First-principles data

formula; functional; length of lattice vector a [Å]; unit cell dimension c [Å]; measured
alunite (Al3H6KO14S2); HSE06+D3; 6.950; 17.019; a = 6.97, c = 17.39 Å (alunite)